Simulation summary

Crystal  Symmetry  System  Method  Result  measured
TiTaRu2  P4/mmm  at 8 GPa  GGA-PBEsol  unit-cell edge length a 3.042 Å; c 6.192 Å; theoretical density 12.49 g cm⁻³; average nearest-neighbor distance 2.632 Å; minimum first-shell distance around Ru 2.613 Å; longest Ru–X distance (X = first-shell neighbor) 3.225 Å  -
CuO  F-43m  -  r²SCAN  unit-cell edge length a 4.469 Å; theoretical density 5.918 g cm⁻³; average nearest-neighbor distance 1.935 Å  CuO (tenorite, C2/c): density = 6.509 g/cm³ (299 K, X-ray density)